r2SCAN run on (110) tetragonal Ir5 Ta4 Zn1 surface in P4/mmm, No. 123, 8.1 Å film finished: density of states within about 0.2 eV of the Fermi energy = 0.711 states/eV per atom